Simulation summary

IGZO (InGaZnO$_4$) in P2/m, No. 10, substitutional Mg on the Zn site next to substitutional W on the In site, Ga and Zn ordered in rows, charge +3, on the In site with 6 O at 2.15 to 2.21 Å, atom: O with 1 W at 1.88 Å, 1 Mg at 2.09 Å and 1 In at 2.32 Å, 1.9 Å from the defect by PBEsol ΔSCF on r²SCAN geometries (remark: such values missed their lab check) → core-level O 1s binding-energy shift (relative to the same site in the perfect crystal) 1.44 eV, core-level O 1s binding-energy shift (relative to the mean over O's sites in the perfect crystal) 1.21 eV